Computed values

Compound, System, Theory, Remark, Result
polar orthorhombic (Pca21) Hf₀.₅Zr₀.₅O₂ with Sn on 6.25% of the cation sites, "(001) thin film under 0% epitaxial strain, equal biaxial, one Hf₁₅Zr₁₅Sn₂O₆₄ SQS supercell, single-domain, Cartesian 1 along the longest lattice vector of the polar cell, 3 along +P with fluorite as the zero of polarization", PBEsol, not checked against measurements, stiffness coefficient C11 346 GPa; stiffness coefficient C22 381 GPa; stiffness coefficient C33 369 GPa; stiffness coefficient C23 123 GPa; stiffness coefficient C13 99 GPa; stiffness coefficient C12 137 GPa
ferroelectric orthorhombic (Pca2_1) ZrO₂ with 3.12% uncompensated oxygen vacancies (per O site), "Zr₃₂O₆₂ cell, single-domain (111) film at 0% equibiaxial strain, index 1 for the long axis and 3 for the direction of polarization with respect to fluorite", r2SCAN+rVV10, not checked against measurements, stiffness coefficient C11 372 GPa; stiffness coefficient C22 371 GPa; stiffness coefficient C33 335 GPa; stiffness coefficient C23 117 GPa; stiffness coefficient C13 109 GPa; stiffness coefficient C12 150 GPa
wurtzite GaN co-doped with Ca (16.7% of cation sites) and Si (16.7% of cation sites), "film orientation (0001), -2% biaxial strain, single quasi-random Ga₃₂Ca₈Si₈N₄₈ supercell, mono-domain", LDA, not checked against measurements, stiffness coefficient C11 308 GPa; stiffness coefficient C12 148 GPa; stiffness coefficient C13 111 GPa; stiffness coefficient C33 324 GPa; stiffness coefficient C44 68 GPa
wurtzite AlN co-doped with Mg (25% of cation sites) and W (8.33% of cation sites), "fully relaxed, single Al₃₂Mg₁₂W₄N₄₈ SQS, single domain", HSE06, not checked against measurements, stiffness coefficient C11 298 GPa; stiffness coefficient C12 118 GPa; stiffness coefficient C13 102 GPa; stiffness coefficient C33 245 GPa; stiffness coefficient C44 93 GPa
polar orthorhombic ZrO₂ (space group 29) with cation-site La at 12.5% and compensating O vacancies on 3.12% of the O sublattice, "(001) thin film under 0% epitaxial strain, equal biaxial, one Zr₂₈La₄O₆₂ SQS supercell, single-domain, Cartesian 1 along the longest lattice vector of the polar cell, 3 along +P with fluorite as the zero of polarization", r2SCAN+rVV10, not checked against measurements; the polar phase is strongly distorted, stiffness coefficient C11 299 GPa; stiffness coefficient C22 373 GPa; stiffness coefficient C33 363 GPa; stiffness coefficient C23 136 GPa; stiffness coefficient C13 100 GPa; stiffness coefficient C12 122 GPa
wurtzite AlN co-doped with Mg (16.7% of cation sites) and Ti (16.7% of cation sites), "film orientation (0001), +1% biaxial strain, single quasi-random Al₃₂Mg₈Ti₈N₄₈ supercell, mono-domain", PBEsol, not checked against measurements, stiffness coefficient C11 299 GPa; stiffness coefficient C12 128 GPa; stiffness coefficient C13 118 GPa; stiffness coefficient C33 203 GPa; stiffness coefficient C44 99 GPa
gallium-doped wurtzite Al₀.₇₅Sc₀.₂₅N (16.7% of cation sites), "film orientation (0001), +1% biaxial strain, single quasi-random Al₂₈Sc₁₂Ga₈N₄₈ supercell, mono-domain", r2SCAN+rVV10, not checked against measurements, stiffness coefficient C11 314 GPa; stiffness coefficient C12 138 GPa; stiffness coefficient C13 124 GPa; stiffness coefficient C33 237 GPa; stiffness coefficient C44 105 GPa
"HfO₂ (polar orthorhombic, No. 29) doped with Al and Nb on 6.25% and 6.25% of the cation sites respectively", "fully relaxed (zero stress), one Hf₂₈Al₂Nb₂O₆₄ SQS realization, single ferroelectric domain, Voigt axes 1 ∥ long lattice vector and 3 ∥ P counted from fluorite", r2SCAN+rVV10, not checked against measurements, stiffness coefficient C11 345 GPa; stiffness coefficient C22 402 GPa; stiffness coefficient C33 403 GPa; stiffness coefficient C23 132 GPa; stiffness coefficient C13 97 GPa; stiffness coefficient C12 129 GPa
wurtzite GaN co-doped with Be (8.33% of cation sites) and Sn (8.33% of cation sites), "fully relaxed, single Ga₄₀Be₄Sn₄N₄₈ SQS, single domain", PBEsol, not checked against measurements, stiffness coefficient C11 331 GPa; stiffness coefficient C12 122 GPa; stiffness coefficient C13 91 GPa; stiffness coefficient C33 360 GPa; stiffness coefficient C44 87 GPa
gadolinium-doped wurtzite Al₀.₆₇Sc₀.₃₃N (12.5% of cation sites), "fully relaxed, single Al₂₆Sc₁₆Gd₆N₄₈ SQS, single domain", r2SCAN+rVV10, not checked against measurements, stiffness coefficient C11 259 GPa; stiffness coefficient C12 146 GPa; stiffness coefficient C13 128 GPa; stiffness coefficient C33 192 GPa; stiffness coefficient C44 93 GPa
B4 GaN with 4.17% cation deficiency and 4.17% nitrogen deficiency in the form of charge-compensating vacancies, "Ga₄₆N₄₆ periodic cell, no epitaxial constraint, relaxed lattice, free of domain walls", r2SCAN+rVV10, -, stiffness coefficient C11 312 GPa; stiffness coefficient C12 118 GPa; stiffness coefficient C13 84 GPa; stiffness coefficient C33 330 GPa; stiffness coefficient C44 77 GPa
polar orthorhombic Hf₀.₅Zr₀.₅O₂ (space group 29) with cation-site Fe at 18.8% and compensating O vacancies on 4.69% of the O sublattice, "fully relaxed (zero stress), one Hf₁₃Zr₁₃Fe₆O₆₁ SQS realization, single ferroelectric domain, Voigt axes 1 ∥ long lattice vector and 3 ∥ P counted from fluorite", HSE06, not checked against measurements; an electronic state is unsure, stiffness coefficient C11 303 GPa; stiffness coefficient C22 366 GPa; stiffness coefficient C33 361 GPa; stiffness coefficient C23 120 GPa; stiffness coefficient C13 94 GPa; stiffness coefficient C12 126 GPa
wurtzite GaN co-doped with Zn (12.5% of cation sites) and Mo (4.17% of cation sites), "fully relaxed, single Ga₄₀Zn₆Mo₂N₄₈ SQS, single domain", HSE06, not checked against measurements, stiffness coefficient C11 330 GPa; stiffness coefficient C12 128 GPa; stiffness coefficient C13 95 GPa; stiffness coefficient C33 342 GPa; stiffness coefficient C44 88 GPa
magnesium-doped wurtzite BeO (16.7% of cation sites), "fully relaxed, single Be₄₀Mg₈O₄₈ SQS, single domain", PBEsol, not checked against measurements, stiffness coefficient C11 348 GPa; stiffness coefficient C12 128 GPa; stiffness coefficient C13 110 GPa; stiffness coefficient C33 341 GPa; stiffness coefficient C44 109 GPa
beryllium-doped wurtzite ZnO (8.33% of cation sites), "film orientation (0001), +2% biaxial strain, single quasi-random Zn₄₄Be₄O₄₈ supercell, mono-domain", r2SCAN, not checked against measurements, stiffness coefficient C11 210 GPa; stiffness coefficient C12 115 GPa; stiffness coefficient C13 106 GPa; stiffness coefficient C33 194 GPa; stiffness coefficient C44 47 GPa
wurtzite ZnO with Mg on 66.7% of the cation sites, "(0001) film at +1% biaxial strain, one quasi-random Mg32Zn16O48 cell, single domain", r2SCAN+rVV10, not checked against measurements, stiffness coefficient C11 202 GPa; stiffness coefficient C12 112 GPa; stiffness coefficient C13 105 GPa; stiffness coefficient C33 134 GPa; stiffness coefficient C44 56 GPa